Calculated properties

We ran r²SCAN+U on GaCrMoO6 (P42nm, no. 102) and found that its largest atomic moment is 2.37 μB, its magnetisation is 0.00 T and its lead of parallel spins over the best other order is -4 meV per magnetic atom.
We ran r²SCAN on Y3Al3Ti2O12 (Ia-3d) (remark: the magnetic order is undecided) and found that its largest atomic moment is 0.70 μB, its magnetisation is 0.10 T and its lead of parallel spins over the best other order is 0.0 meV per magnetic atom.
We ran HSE on KGdCuWO6 (P21/m, no. 11) and found that its largest atomic moment is 6.85 μB, its magnetisation is 0.00 T and its lead of parallel spins over the best other order is -3 meV per magnetic atom.
We ran r²SCAN+U on MgFeO2 (P21/c) and found that its largest atomic moment is 3.46 μB, its magnetisation is 0.00 T and its lead of parallel spins over the best other order is -2 meV per magnetic atom.
We ran r²SCAN on thiospinel CuTi2S4 (Fd-3m, no. 227) and found that its largest atomic moment is 0.31 μB, its magnetisation is 0.07 T, its size of the spin polarisation at Fermi level is 55 % and its lead of parallel spins over the best other order is 7 meV per magnetic atom.
We ran r²SCAN on CaEu2Ag2 (Cmmm, no. 65) and found that its largest atomic moment is 6.92 μB, its magnetisation is 0.00 T, its size of the spin polarisation at Fermi level is 0.00 % and its lead of parallel spins over the best other order is -11 meV per magnetic atom.
We ran r²SCAN on CaVSiO4 (Pnma, no. 62) and found that its largest atomic moment is 2.23 μB, its magnetisation is 0.00 T and its lead of parallel spins over the best other order is -45 meV per magnetic atom.
When Fe16SnSi15O48 (P1, no. 1) is calculated with r²SCAN+U, the largest atomic moment is 3.50 μB, the magnetisation is 0.00 T and the lead of parallel spins over the best other order is -2 meV per magnetic atom.
We ran r²SCAN on LaNi4Cd (F-43m) and found that its largest atomic moment is 0.26 μB, its magnetisation is 0.10 T, its size of the spin polarisation at Fermi level is 53 % and its lead of parallel spins over the best other order is 6 meV per magnetic atom.
When KNi4O8 (R-3m, no. 166) is calculated with r²SCAN+U (remark: the magnetic order is undecided), the largest atomic moment is 0.91 μB and the magnetisation is 0.07 T.
We ran r²SCAN on Mn3FeCo4Sb2 (R-3m, no. 166) and found that its largest atomic moment is 3.48 μB, its magnetisation is 1.35 T, its size of the spin polarisation at Fermi level is 100 % and its lead of parallel spins over the best other order is 43 meV per magnetic atom.
We ran r²SCAN on Ba7LaMnNb15O48 (P1, no. 1) (remark: the magnetic order is undecided) and found that its largest atomic moment is 2.45 μB, its magnetisation is 0.04 T and its lead of parallel spins over the best other order is 0.0 meV per magnetic atom.
When KAcMnWO6 (R3) is calculated with r²SCAN, the largest atomic moment is 4.12 μB, the magnetisation is 0.00 T and the lead of parallel spins over the best other order is -20 meV per magnetic atom.
We ran r²SCAN on Hf15MoGe16 (Cm, no. 8) (remark: the magnetic order is undecided) and found that its largest atomic moment is 0.35 μB, its magnetisation is 0.01 T, its size of the spin polarisation at Fermi level is 3 % and its lead of parallel spins over the best other order is 0.0 meV per magnetic atom.
We ran r²SCAN on CeIr3Sn2 (P6mm) and found that its largest atomic moment is 0.84 μB, its magnetisation is 0.00 T, its size of the spin polarisation at Fermi level is 0.00 % and its lead of parallel spins over the best other order is -10 meV per magnetic atom.
We ran r²SCAN on ZrTe (R-3m, no. 166) (remark: the magnetic order is undecided) and found that its largest atomic moment is 0.34 μB, its magnetisation is 0.06 T, its size of the spin polarisation at Fermi level is 49 % and its lead of parallel spins over the best other order is -0.2 meV per magnetic atom.
When K2NiWO2(PO4)2 (P41212, no. 92) is calculated with r²SCAN+U (remark: the magnetic order is undecided), the largest atomic moment is 1.73 μB, the magnetisation is 0.10 T and the lead of parallel spins over the best other order is 0.0 meV per magnetic atom.
We ran r²SCAN on Fe2Pt (I4/mmm, no. 139) and found that its largest atomic moment is 3.06 μB, its magnetisation is 1.89 T, its size of the spin polarisation at Fermi level is 73 % and its lead of parallel spins over the best other order is 14.4 meV per magnetic atom.
We ran r²SCAN on Mn2FeNi6Ir3 (P-3m1) and found that its largest atomic moment is 3.50 μB, its magnetisation is 1.13 T, its size of the spin polarisation at Fermi level is 13 % and its lead of parallel spins over the best other order is 57 meV per magnetic atom.
When Ca3LaCu3O6Cl2 (I4mm) is calculated with r²SCAN+rVV10, the largest atomic moment is 0.32 μB, the magnetisation is 0.00 T, the size of the spin polarisation at Fermi level is 0.00 % and the lead of parallel spins over the best other order is -21 meV per magnetic atom.
When Sc3V2Mn4N3 (I4/mmm) is calculated with r²SCAN, the largest atomic moment is 3.72 μB, the magnetisation is 0.00 T and the size of the spin polarisation at Fermi level is 0.00 %.
We ran r²SCAN on CsTa4WSi10N20 (Amm2, no. 38) (remark: the magnetic order is undecided) and found that its largest atomic moment is 0.16 μB, its magnetisation is 0.00 T, its size of the spin polarisation at Fermi level is 0.00 % and its lead of parallel spins over the best other order is -1 meV per magnetic atom.
We ran r²SCAN on La2Si (I4/mcm, no. 140) and found that its largest atomic moment is 0.22 μB, its magnetisation is 0.00 T, its size of the spin polarisation at Fermi level is 0.00 % and its lead of parallel spins over the best other order is -25 meV per magnetic atom.
When VMoO3 (R-3, no. 148) is calculated with r²SCAN+U, the largest atomic moment is 1.65 μB and the magnetisation is 0.00 T.